Calculated properties

RPBE ΔSCF on r2SCAN+rVV10 geometries gives a C atom (in C6H18N3Ti; bonded to 3 H and N; one of 6 alike) of the adsorbed product of the step Ti(NMe2)4 → Ti(NMe2)3* + NMe2* on O-precovered Ru(0001) (0.25 ML, hcp sites, 2×2) (areal coverage of 0.99 per square nanometer) (remark: not checked against measurements; the product may have lower forms; the hole is probably overscreened in this small cell; a charge-transfer final state, so the main line may lie higher) a C 1s BE shift vs. C bonded to 3 H and N in Ti(NMe2)4(g) (adsorbate-free surface WF added) of 0.23 eV.
RPBE ΔSCF on r2SCAN+rVV10 geometries gives a C atom (bonded to H, 2 C and Mo, and to Mo of the surface; C-C 1.44 to 1.48 Å, C-Mo 2.40 Å, C-surface Mo 2.55 Å; one of 2 alike) of intact adsorbed Mo(C6H6)2 on bare Mo(110) (coverage 0.89 per nm²) (remark: not checked against measurements; partly dissociated, with a bond stretched by over 18%; at best metastable, as a reacted form is lower) a core-level C 1s binding-energy shift (relative to C bonded to H, 2 C and Mo in gaseous Mo(C6H6)2, after adding the adsorbate-free surface's work function) of -0.98 eV.
r2SCAN ΔSCF on r2SCAN+rVV10 geometries gives a C atom (in CH3; bonded to 3 H, and to 2 Ru of the surface) of reacted GaMe3 (split into CH3Ga (on Ru), CH3 (on Ru) and CH3 (on Al and Ru)) on bare (110) face of RuAl (areal coverage of 1.00 per square nanometer) (remark: not checked against measurements; other products may be lower) a C 1s core-electron binding energy shift (ΔCEBE) from C attached to 3 H and one Ga in gaseous Me3Ga, with the substrate's pre-adsorption work function φ added of -0.95 eV, an initial-state part of the C 1s shift (relative to C bonded to 3 H and Ga in gaseous GaMe3, after adding the adsorbate-free surface's work function) of 2.09 eV and a final-state (screening) part of the C 1s shift (relative to C bonded to 3 H and Ga in gaseous GaMe3, after adding the adsorbate-free surface's work function) of -3.04 eV.
PBEsol ΔSCF on r2SCAN+rVV10 geometries gives a C atom (in C9H17HfN2O3; bonded to H, O and 2 C; one of 2 alike) of the adsorbed product of the step O-Hf(C5H5)(NMe2)2* + O3 → O-Hf(NMe2)2(C5H5O3)* (earlier: HfCp(NMe2)3 binds at O-H and loses NMe2 as HNMe2) on α-cristobalite SiO2(101) with 4.9 single silanols per nm² (coverage 0.61 per nm²) (remark: not checked against measurements; the product may have lower forms) a C 1s binding energy shift relative to C bonded to H, 2 C and Hf in gas-phase HfCp(NMe2)3 of 1.65 eV.
HSE06 ΔSCF on r2SCAN+rVV10 geometries gives a C atom (in C2H7N, which has no bond to the surface; bonded to 3 H and N; one of 2 alike) of reacted Hf(NMe2)4 (split into C6H18HfN3 (on Hf and O) and C2H7N (with H from the slab, with no bond to the surface)) on hydroxylated monoclinic HfO$_{2}$($\bar{1}$11) surface (2.3 terminal OH/nm², 2.3 bridging OH/nm²) (areal coverage of 0.76 per square nanometer) (remark: not checked against measurements; other products may be lower) a core-level shift (CLS) of C 1s referenced to the C atom with 3 H and one N as nearest neighbors in an isolated Hf(NMe2)4 molecule of -0.08 eV.
r2SCAN ΔSCF on HSE06 geometries gives a C atom (bonded to 4 Si at 1.85 to 1.90 Å; 2.6 Å from the defect's centre; 1.4 Å into the 4H-SiC from the interface at the Si face (0001) of 4H-SiC) at a C dangling bond (backed by three Si, a C adatom on the hollow site) (charge 0; spin moment 1 μB; 0.4 Å into the amorphous SiO2 from the interface at the Si face (0001) of 4H-SiC) in a stack of SiO$_{2}$/4H-SiC stack with (0001) and (000-1) interfaces (model 4) (remark: atoms' shifts narrowly missed their lab check; one small model of the interface; the mean of any spin-split line) an E$_{B}$(C 1s) − ⟨E$_{B}$⟩(C 1s inside defect-free 4H-SiC) of -0.22 eV.
PBEsol ΔSCF on r2SCAN+rVV10 geometries predicts that a C atom (bonded to H and 2 C, and to Si of the surface) of intact adsorbed pyridine on bare NiSi(010), in the setting Pnma, whose b is the shortest axis (coverage 0.89 per nm²) (remark: not checked against measurements; the thin slab distorts; the surface is metastable, as it has a lower form) has a core-level C 1s binding-energy shift (relative to C bonded to H and 2 C in gaseous pyridine, 1.39 and 1.39 Å from its heavy neighbours, after adding the adsorbate-free surface's work function) of -1.25 eV.
PBEsol ΔSCF on r2SCAN+rVV10 geometries predicts that a C atom (in C14H17Ru; bonded to H and 2 C, and to Ir of the surface; one of 2 alike) of reacted Ru(EtCp)2 (split into C14H17Ru (on Ir) and H (on Ir)) on bare (111)-oriented iridium surface (areal coverage of 0.98 per square nanometer) (remark: not checked against measurements; other products may be lower) has a C 1s XPS chemical shift vs. C bonded to H, 2 C and Ru in the free Ru(EtCp)2 molecule (non-hydrogen neighbours at 1.43, 1.43 and 2.18 Å), after addition of the work function of the adsorbate-free surface of -0.12 eV.